HSE06 predicts that the (11-20) surface of CdHg2ZnS4 (space group P3m1) (8.1 Å film) has a mean distance to the nearest neighbour of 2.412 Å, a distance between the film's outermost nuclei of 6.666 Å and a shortest distance between two atoms of 2.276 Å.
HSE06 gives a (100)-oriented orthorhombic MgHg₂SSe₂ surface (space group Cmc2₁, No. 36) (12.7 Å thick) a mean distance to the nearest neighbour of 2.544 Å, a distance between the film's outermost nuclei of 10.79 Å and a shortest distance between two atoms of 2.462 Å.
r2SCAN predicts that a (101̄0)-oriented hexagonal TaNiGa surface (space group P6̄2m, No. 189) (5.4 Å thick) has a mean distance to the nearest neighbour of 2.413 Å, a distance between the film's outermost nuclei of 3.978 Å and a shortest distance between two atoms of 2.368 Å.
r2SCAN predicts that a (100)-oriented tetragonal Y₂Sc₂CSb₂ surface (space group I4/mmm, No. 139) (11.1 Å thick) has a mean distance to the nearest neighbour of 2.545 Å, a distance between the film's outermost nuclei of 9.292 Å and a shortest distance between two atoms of 2.172 Å.
PBEsol gives a (100)-oriented tetragonal FeCoPt₄Ni₂ surface (space group I4/mmm, No. 139) (7.6 Å thick) a mean distance to the nearest neighbour of 2.557 Å, a distance between the film's outermost nuclei of 5.629 Å and a shortest distance between two atoms of 2.540 Å.
r2SCAN predicts that a (110)-oriented orthorhombic ordered Si₁.₅Ge₀.₅C surface (space group Pmn2₁, No. 31) (8.9 Å thick) has a mean distance to the nearest neighbour of 1.944 Å, a distance between the film's outermost nuclei of 8.000 Å and a shortest distance between two atoms of 1.769 Å.
PBEsol gives a (010)-oriented orthorhombic CoSn₄ surface (space group Ccce, No. 68) (5.7 Å thick) a mean distance to the nearest neighbour of 2.644 Å, a distance between the film's outermost nuclei of 2.781 Å and a shortest distance between two atoms of 2.644 Å.
r2SCAN gives a (101̄0)-oriented heazlewoodite-type Ni₃Se₂ surface (8.6 Å thick) a mean distance to the nearest neighbour of 2.272 Å, a distance between the film's outermost nuclei of 7.656 Å and a shortest distance between two atoms of 2.194 Å.
r2SCAN predicts that a (110)-oriented tetragonal Mg₂RhAu surface (space group P4/mmm, No. 123) (13.7 Å thick) has a mean distance to the nearest neighbour of 2.694 Å, a distance between the film's outermost nuclei of 11.53 Å and a shortest distance between two atoms of 2.601 Å.
r2SCAN gives a (100)-oriented monoclinic PtPd₈Zn₂ surface (space group C2/m, No. 12) (20.1 Å thick) a mean distance to the nearest neighbour of 2.698 Å, a distance between the film's outermost nuclei of 19.45 Å and a shortest distance between two atoms of 2.633 Å.
r2SCAN gives a (101̄0)-oriented hexagonal YbAuSb surface (space group P6₃mc, No. 186) (8.1 Å thick) a mean distance to the nearest neighbour of 2.815 Å, a distance between the film's outermost nuclei of 6.829 Å and a shortest distance between two atoms of 2.668 Å.
r2SCAN gives the (11-20) surface of Ba2TlPCl2 (space group P-6m2) (4.4 Å film) a mean distance to the nearest neighbour of 3.012 Å, a distance between the film's outermost nuclei of 2.427 Å and a shortest distance between two atoms of 2.997 Å.